formula & system & theory & remark & result \\
\hline
thermal ALD of Al3Ta on Al-terminated Al3Ta(110) from Ta(CH3)3Cl2, then Al(C2H5)3 & doses: 10 Pa for 2 s then 100 Pa for 10 s, with 5 s purges & a mean-field microkinetic model on RPBE//rev-vdW-DF2 (worse than guessing on published processes) & this model missed its lab check; growth from the precursor alone may be false; the model has no sink for the precursor's carbon, so any that stays limits growth; saturation is unsure, as dense layers rebuild the surface; the cycles deposit an excess of the co-reactant's metal; the co-reactant alone keeps depositing its own metal & net GPC (Al, 300 °C) 5.8 atoms/nm²; net GPC (Ta, 300 °C) 0.00 atoms/nm²; net GPC (Al, 400 °C) 8.9 atoms/nm²; net GPC (Ta, 400 °C) 0.00 atoms/nm² \\
Al-terminated TiAl(110) surface (γ phase) exposed in turn to TiCl4, AlCl3 and H2 during thermal ALD of TiAl & doses: 10 Pa for 2 s then 100 Pa for 10 s then 100 Pa for 10 s, with 5 s purges & a mean-field microkinetic model on optB88-vdW//rev-vdW-DF2 (worse than guessing on published processes) & this model missed its lab check; saturation is unsure, as dense layers rebuild the surface; etching; that may be false, as this functional puts deposition too far uphill; the amount may depend on the film's assumed reach; the outcome rests on a by-product's vapour pressure, which is very unsure & net GPC (Al, 300 °C) -7.5 atoms/nm²; net GPC (Ti, 300 °C) -7.5 atoms/nm² \\
thermal ALD of CuAl2 on Al-terminated θ-CuAl2(001) from [Cu(Me-amd)]2, then Al(C2H5)3 & doses: 10 Pa for 2 s then 100 Pa for 10 s, with 5 s purges, Me-amd: N,N'-dimethylacetamidinate & a mean-field microkinetic model on r²SCAN+rVV10//rev-vdW-DF2 (worse than guessing on published processes) & this model missed its lab check; growth from the precursor alone may be false; the precursor already loosens a ligand as it lands; the model has no sink for the precursor's carbon, so any that stays limits growth; saturation is unsure, as dense layers rebuild the surface; no growth of CuAl2, with solid AlN favoured; that may be false, as this functional puts deposition too far uphill & net GPC (Al, 100 °C) 0.00 atoms/nm²; net GPC (Cu, 100 °C) 0.00 atoms/nm² \\
thermal ALD of CoAl on Al/Co-terminated CoAl(110) from Co(iPr-amd)2, then AlCl3, then H2 & doses: 10 Pa for 2 s then 100 Pa for 10 s then 100 Pa for 10 s, with 5 s purges, iPr-amd: N,N'-diisopropylacetamidinate & a mean-field microkinetic model on optB88-vdW//rev-vdW-DF2 (worse than guessing on published processes) & this model missed its lab check; the precursor already loosens a ligand as it lands; the model has no sink for the precursor's carbon, so any that stays limits growth; self-limited growth, off the film's composition; not yet steady & net GPC (Al, 400 °C) 0.013 atoms/nm²; net GPC (Co, 400 °C) 0.77 atoms/nm² \\
thermal ALD of IrAl on Al/Ir-terminated IrAl(110) from IrF6, then Al(CH3)3, then H2 & doses: 10 Pa for 2 s then 100 Pa for 10 s then 100 Pa for 10 s, with 5 s purges & a mean-field microkinetic model on optB88-vdW//rev-vdW-DF2 (worse than guessing on published processes) & this model missed its lab check; some by-products' volatility is assumed; saturation is unsure, as dense layers rebuild the surface; self-limited growth, off the film's composition, with solid AlF3 favoured & net GPC (Al, 300 °C) 0.00 atoms/nm²; net GPC (Ir, 300 °C) 0.49 atoms/nm² \\
thermal ALD of RhAl on Al/Rh-terminated RhAl(110) from [RhCl(CO)2]2, then AlH3(N(CH3)3) & doses: 10 Pa for 2 s then 100 Pa for 10 s, with 5 s purges & a mean-field microkinetic model on RPBE//rev-vdW-DF2 (worse than guessing on published processes) & this model missed its lab check; growth from the precursor alone may be false; the model has no sink for the precursor's carbon, so any that stays limits growth; unlimited, CVD-like growth from an endless supply of gas, off the film's composition; the amount may depend on the film's assumed reach; the co-reactant alone keeps depositing its own metal & net GPC (Al, 200 °C) 19000 atoms/nm²; net GPC (Rh, 200 °C) 41 atoms/nm²; net GPC (Al, 300 °C) 1.4e+06 atoms/nm²; net GPC (Rh, 300 °C) 46 atoms/nm² \\
NiAl on Al/Ni-terminated NiAl(110) (thermal ALD, dosing order: Ni(Me-amd)2, AlH(CH$_3$)$_2$) & doses: 10 Pa for 2 s then 100 Pa for 10 s, with 5 s purges, Me-amd: N,N'-dimethylacetamidinate & a mean-field microkinetic model on rev-vdW-DF2 (worse than guessing on published processes) & this model missed its lab check; growth from the precursor alone may be false; the precursor already loosens a ligand as it lands; the model has no sink for the precursor's carbon, so any that stays limits growth; saturation is unsure, as dense layers rebuild the surface; the cycles deposit an excess of the co-reactant's metal, with solid C favoured; the co-reactant alone keeps depositing its own metal & net GPC (Al, 400 °C) 1300 atoms/nm²; net GPC (Ni, 400 °C) 0.00 atoms/nm² \\
AB-type thermal ALD process for RuAl (A = Ru$_3$(CO)$_{12}$, B = AlH$_3$(N(CH$_3$)$_3$)) on RuAl(100) with Al termination & doses: 10 Pa for 2 s then 100 Pa for 10 s, with 5 s purges & a mean-field microkinetic model on rev-vdW-DF2 (worse than guessing on published processes) & this model missed its lab check; growth from the precursor alone may be false; the model has no sink for the precursor's carbon, so any that stays limits growth; some by-products' volatility is assumed; no growth of RuAl, with solid C favoured; that may be false, as this functional puts deposition too far uphill; not yet steady & net GPC (Al, 100 °C) 0.0068 atoms/nm²; net GPC (Ru, 100 °C) 0.00 atoms/nm² \\
thermal ALD recipe for Al$_3$Ti that doses Ti(C$_6$H$_6$)$_2$, Al(N(CH$_3$)$_2$)3 and H$_2$ in that order onto the Al-terminated Al$_3$Ti(110) substrate & doses: 10 Pa for 2 s then 100 Pa for 10 s then 100 Pa for 10 s, with 5 s purges & a mean-field microkinetic model on rev-vdW-DF2 (worse than guessing on published processes) & this model missed its lab check; the model has no sink for the precursor's carbon, so any that stays limits growth; saturation is unsure, as dense layers rebuild the surface; no growth of Al3Ti, with solid AlN favoured; that may be false, as this functional puts deposition too far uphill; not yet steady; the lack of growth may be false, as a ligand can't leave in the model & net GPC (Al, 100 °C) 0.00 atoms/nm²; net GPC (Ti, 100 °C) 0.00 atoms/nm² \\